crystal, symmetry, system, method, remark, result
ordered Sn0.5Si2.5Ge2C, No. 156, "neutral missing C atom (4-fold site), 36-atom cell, from the pure elements", BLYP, doubtful: it includes the strain energy of another functional's geometry, energy of formation 0.34 eV
Zn2Ti3O8, No. 12, "neutral missing Ti atom (site 1 of 2), 26-atom cell", HSE, "doubtful: the cell, or its vacuum, may be too small for this result", calculated maximum gap around the Fermi energy 1.514 eV; calculated electronic gap between occupied and empty levels 1.079 eV
CaSc2Pd2, P4/mbm, "(100) surface, 3.9 Å film", HISS, doubtful: it includes the strain energy of another functional's geometry, E_surf 1.19 J/m2
FeCo3Ga2, No. 123, -, GGA-PBEsol, -, B0 204 GPa